DFT results

Compound & Case & Functional & Remark & Mean bond length of Cl bound to 2 cations (at the polarization's negative face) [Å] & Mean Bader charge of Cl bound to 2 cations (at the polarization's negative face) [e] & Mean bond length of O bound to 2 cations (at the polarization's negative face) [Å] & Mean Bader charge of O bound to 2 cations (at the polarization's negative face) [e] & Mean bond length of O bound to 4 cations (at the polarization's negative face) [Å] & Mean Bader charge of O bound to 4 cations (at the polarization's negative face) [e] \\
\hline
vacuum-separated ZrO2 (001) slab containing 6 cation planes and constructed from the non-centrosymmetric orthorhombic structure (space group Pca2_1) & polar axis [001], substitutions of 2 Cl for one O, 1 per side per 27 Å², surfaces named by the polarization before relaxation & r2SCAN+rVV10 & not checked against measurements; the film left that phase as it relaxed, and what it became depends on the search & 2.61 & -0.64 & 1.91 & -1.14 & 2.19 & -1.36 \\